First-principles data

Ni5Au (Cmmm) by PBEsol -> density of states within about 0.4 eV of the Fermi level 1.510 states/eV per atom, spin polarisation near the Fermi level -61.76 %, shear modulus (Hill average) 85.01 GPa, Young's modulus (Hill average) 225.5 GPa, largest spin moment on one atom 0.604 μB, Poisson's ratio (Hill average) 0.326
rhombohedral elemental antimony, nickel substitutional (NiSb), 1 in 32 by r²SCAN -> density of states within about 0.4 eV of the Fermi level 0.311 states/eV per atom
rhombohedral LiIrBi₂O₆ (R3) by BLYP -> density of states within about 0.4 eV of the Fermi level 0.460 states/eV per atom
LaPtBi (P63mc), neutral La vacancy, 54-atom cell by HSE03 -> density of states within about 0.4 eV of the Fermi level 0.204 states/eV per atom
monoclinic SrYPd₂ (Pm) by MS0 -> density of states within about 0.4 eV of the Fermi level 0.505 states/eV per atom
orthorhombic Au₂Cu₃Zn₃ (Pmmm), neutral carbon at an interstitial site (Cᵢ), 32-atom cell by HSE06 -> density of states within about 0.4 eV of the Fermi level 0.223 states/eV per atom
trigonal RhCoCu₂Al₆ (P3m1), substitutional germanium on the aluminum site (GeAl) (next to 6 Al, 1 Co, 1 Cu and 3 Rh), 1 in 18 by r²SCAN -> density of states within about 0.4 eV of the Fermi level 0.292 states/eV per atom
hR24-tungsten triboride, substitutional aluminum on the boron site (AlB), 1 in 24 by LAK -> density of states within about 0.4 eV of the Fermi level 0.103 states/eV per atom
Ba2MgAg2 (P4/mbm), Ca substituting for Mg, 1 in 6 by r2SCAN+SOC -> density of states within about 0.4 eV of the Fermi level 0.690 states/eV per atom
orthorhombic Ba₂CuGeSi₂ (Fmmm), neutral germanium vacancy (VGe), 24-atom cell by PBEsol -> density of states within about 0.4 eV of the Fermi level 0.467 states/eV per atom
Hf5Zn (Cmmm) by r2SCAN+D3(BJ)-ATM -> density of states within about 0.4 eV of the Fermi level 0.939 states/eV per atom
monoclinic V₃Mo₃B₄ (C2) by LDA -> density of states within about 0.4 eV of the Fermi level 0.475 states/eV per atom
tetragonal BaLaSb (I4/mmm) by r²SCAN -> density of states within about 0.4 eV of the Fermi level 1.054 states/eV per atom
rhombohedral W₇Mo (R3̄m) by r²SCAN -> density of states within about 0.4 eV of the Fermi level 0.503 states/eV per atom
tetragonal V₆MoFe (P4/mmm), neutral molybdenum vacancy (Vac_Mo), 32-atom cell by PBEsol -> density of states within about 0.4 eV of the Fermi level 1.113 states/eV per atom
tetragonal MgTiGa₂ (P4/mmm), substitutional cadmium on the magnesium site (CdMg), 1 in 8 by r2SCAN+D3(BJ)-ATM -> density of states within about 0.4 eV of the Fermi level 0.378 states/eV per atom
monoclinic ScTe₂ (C2/m), substitutional tungsten on the scandium site (WSc), 1 in 10 by PBEsol -> density of states within about 0.4 eV of the Fermi level 0.338 states/eV per atom
hexagonal ruthenium monoboride (P6̄m2), substitutional silver on the ruthenium site (AgRu), 1 in 18 by r2SCAN+rVV10 -> density of states within about 0.4 eV of the Fermi level 0.327 states/eV per atom
cubic Zr₃V₃C (Fd3̄m), substitutional silicon on the carbon site (Si_C), 1 in 4 by vdW-DF2 -> density of states within about 0.4 eV of the Fermi level 1.259 states/eV per atom
Ca3Pt4Si2 (C2/m), neutral Pt vacancy (9-fold site), 27-atom cell by PBEsol -> density of states within about 0.4 eV of the Fermi level 0.480 states/eV per atom
Ta3Ti2VC6 (P-1), Hf substituting for Ta (site 2 of 2), 1 in 6 by HSEsol -> density of states within about 0.4 eV of the Fermi level 0.257 states/eV per atom
monoclinic In₈N₅P₃ (Pm), neutral copper at an interstitial site (Cuᵢ), 32-atom cell by WC -> density of states within about 0.4 eV of the Fermi level 0.108 states/eV per atom
SnGe3Si (P1) by OFR2 -> density of states within about 0.4 eV of the Fermi level 0.057 states/eV per atom
tetragonal Ba₄AgIn (P4/mmm) by PBEsol+D3(BJ) -> density of states within about 0.4 eV of the Fermi level 1.059 states/eV per atom